Computed values

Within DFT (PBEsol), lithium and hafnium co-doped zinc blende GaN, 4.17 at.% Li and 8.33 at.% Hf on the cation sublattice (zero stress, one Ga42Hf4Li2N48 special quasirandom structure (SQS)) (remark: not checked against measurements) is found to have an energy relative to the wurtzite-type (B4) structure of 45.1 meV per formula unit.

Within optB88-vdW//rev-vdW-DF2, Al(CH3)3 adsorbed on Rh(211) precovered with 7.5 CH3 per nm² (1.07 nm² cell) (remark: a rough estimate, and no saddle) is found to have a molecular penetration barrier of the covering layer, gas-phase reference of 0.51 eV.

ZnSe [F-43m] (in tension along [111], other stresses relaxed) was studied in RPBE (remark: not checked against measurements), where its nominal tensile strain at the stress maximum equals 11.2 %.

2H-MoSe2 (P63/mmc) with S on 1% of the Se sites (3.2×10²⁰ cm⁻³) (bulk layered crystal, periodic array of neutral dopants, at the undoped r2SCAN+rVV10 lattice, no spin-orbit coupling) was studied in TASK on r2SCAN+rVV10 geometries (remark: not checked against measurements), where its electron–dopant scattering potential (rms matrix element × cell volume) for states 0.76 Å⁻¹ apart and 0.00 eV from the band edge equals 3 eV Å³.

The Al-Sn pair (Al_Si–Sn_Si) in alpha-quartz silicon dioxide (charge 0, spin 1/2, about C1 symmetry, nucleus: Al with 4 O at 1.69 to 1.82 Å, part of the defect, 1.82 Å from the atom with the most spin) was studied in DD-PBE0 on HSE06 geometries (remark: HSE06, which gave the structure, may spread the hole too far; the isotropic part lacks core polarization), where its isotropic component of the aluminum-27 hyperfine interaction equals -24.7 MHz and its ²⁷Al anisotropic hyperfine constant b (A∥ = a + 2b) equals 1.16 MHz.

A substitutional Pt atom (Pt_C) in diamond (carbon) (total spin moment of 0 μB in the +2 charge state and 1 μB in the +1 charge state) was studied in DFT (r2SCAN) (remark: the carrier changes its orbital on the way; such barriers missed their lab check, and real ones can be far lower), where its classical activation energy for hole capture at charge +1, from the CC diagram equals 0.36 eV and its Marcus activation energy for hole capture by the defect in charge state +1 equals 0.36 eV.

Within r2SCAN ΔSCF on HSE06 geometries, an O atom (bonded to 1 Ga at 1.86 Å, 2 Zn at 1.99 to 2.11 Å and 1 Hf at 2.31 Å; 2.9 Å from the defect's centre; 0.8 Å into the amorphous InGaZn4O7 from the interface) at an O vacancy with 2 N in place of 2 O beside it (charge +2; 0.8 Å into the amorphous InGaZn4O7 from the interface) in a stack of bilayer of a-HfO2 on top of a-InGaZn4O7 (remark: atoms' shifts narrowly missed their lab check; one small model of the interface; includes a wider rearrangement of the stack; atoms move off their sites) is found to have a ΔBE (O 1s, same atom, with defect minus without) of -0.17 eV.

Within hybrid DFT (HSE06), an O vacancy with added H near the interface of Al2O3 on GaN(0001) (1.1 Å into the amorphous Al2O3 from interface 2, the N face, (000-1), of GaN against Al2O3) (remark: one site in one model; the passivant doesn't stay bonded at the defect; the defect moves or rebonds away from this site; includes a wider rearrangement of the stack; its depth differs with its charge; this method missed its lab check) is found to have a +3/+1 CTL relative to the GaN VBM of 2.11 eV.

Within r2SCAN+rVV10, the band of the torsion of OH bonded to Hf (one mode per cell) at the reacting site before the step O-H* + ZrCl4 → O-ZrCl3* + HCl on hydroxylated monoclinic HfO2(-111) slab carrying 2.3 bridging and 2.3 terminal OH groups per square nanometer (1.3 nm² supercell) (remark: not checked against measurements) is found to have an IR intensity per cell from the dynamic dipole normal to the surface of 51 km/mol.

The Ge-La pair (Ge_Al–La_Al) in corundum (aluminium oxide) (charge +2, spin 1/2, about C1 symmetry, nucleus: Ge with 6 O at 1.87 to 1.94 Å, part of the defect, 5.34 Å from the atom with the most spin) was studied in hybrid DFT (HSE06) (remark: the isotropic part lacks core polarization), where its principal HFCC A(⁷³Ge), smallest in magnitude equals 0.13 MHz, its intermediate-magnitude principal value of the ⁷³Ge hyperfine tensor equals 0.19 MHz and its ⁷³Ge principal hyperfine coupling constant (largest in magnitude) equals 0.20 MHz.

the gas-phase dissociative ionization e⁻ + NbF4(NEtMe) → NbF3(NEtMe)⁺ + F + 2 e⁻ was studied in r2SCAN-D4//ωB97X-D3(BJ) (remark: not checked against measurements), where its thermodynamic energy threshold E_thr at 0 K equals 12.09 eV.

Within DFT (r2SCAN), an O atom (bonded to 2 In and 1 Ga; 3.69 Å from the defect) at interstitial H (charge -1; as a hydroxyl; nearest metals Ga at 2.5 Å, In at 2.7 Å, In at 2.8 Å, In at 3.0 Å and In at 3.1 Å) in non-crystalline In-Ga oxide of metal composition In:Ga = 2:1 (remark: not checked against measurements; a learned potential made the glass; it may ionize in a larger cell; metals trap two of the electrons, and in HSE06 such forms are almost never as stable as charge +1; includes a lasting rearrangement of the glass; without the cell's charged background, about 0.2 eV higher per unit of positive charge; with the core hole its sign may differ) is found to have an initial-state O 1s core-level shift (CLS) from the mean O binding energy in the defect-free film of -0.52 eV and a ΔE_B(O 1s, initial state) with respect to the same site in the defect-free cell of -0.35 eV.

the aqueous conversion of [Zr(C2H4NO2)(OH)2(H2O)3]⁺ (pentagonal bipyramidal, singlet, ligand bound by 1 amine N and 1 carboxyl O) to [Zr(C2H5NO2)(OH)3(H2O)2]⁺ (octahedral, singlet, ligand bound by 1 carboxyl O, protonated at amine N) (balanced by liquid water; ligand, in any protonation state: glycinate) was studied in ωB97M-V/SMD//B3LYP-D4 with no outer waters (remark: not checked against measurements), where its ΔG° at 25 °C equals 4.2 kJ mol⁻¹.

Within DD-r2SCAN, Sn on Hf's site in HfSiO4 [I41/amd] (net spin 1 μB at charge +1 and 0 μB at charge 0) (remark: from an extrapolated curve; such values missed their lab check) is found to have a reorganization energy in charge state +1, from the optimized geometry of charge state 0 of 1.48 eV and a S (q = +1, from the q = 0 geometry) of 43.

a metal–ferroelectric–metal stack (P4mm KNbO3 (001) film, TiN (001) electrodes, short-circuited) (16 cation planes thick, ending in NbO2 below and KO above, rock-salt TiN strained to fit the film, started as one domain, polarized away from the top interface, at the interface that the polarization points toward) was studied in r2SCAN+rVV10 (remark: not checked against measurements; the electrode is strained by up to 6.0%), where its areal density of Nb(film)–Ti(electrode) contacts equals 25.4 per nm², its shortest Nb(film)–Ti(electrode) distance equals 2.86 Å and its mean contact distance between the film's niobium and the electrode's titanium atoms equals 2.86 Å.

a single Al adatom at an A-type step on Al(111) with Ti in every other edge site was studied in transition-state theory on r2SCAN+rVV10 with PBEsol's prefactor (remark: this method missed its lab check on barriers; probably depends on the cell's size; the slab's magnetism may be an artefact; the added element's arrangement is assumed; the prefactor is assumed, and may be tenfold off; only a scale, as the barrier is under 3 kT), where its rate constant k(25 °C) per path for descent of the step by the exchange mechanism equals 9e+11 s⁻¹, its rate constant k(100 °C) per path for descent of the step by the exchange mechanism equals 1.4e+12 s⁻¹, its rate constant k(250 °C) per path for descent of the step by the exchange mechanism equals 2.2e+12 s⁻¹ and its rate constant k(400 °C) per path for descent of the step by the exchange mechanism equals 2.9e+12 s⁻¹.